Simulation summary

amorphous InGaZnO4 (a-InGaZnO4), Zn atom (bonded to 5 O; 3.81 Å from the defect) at an O vacancy (charge +2; the missing O was bonded to 1 Ga and 2 Zn; nearest metals Zn at 2.0 Å, Zn at 2.0 Å, Ga at 2.6 Å, Ga at 2.9 Å and In at 3.7 Å)
functional: LAK on r2SCAN geometries
remark: such values missed their lab check; a learned potential made the glass; includes a lasting rearrangement of the glass
quadrupole coupling C_Q of ⁶⁷Zn: -25.5 MHz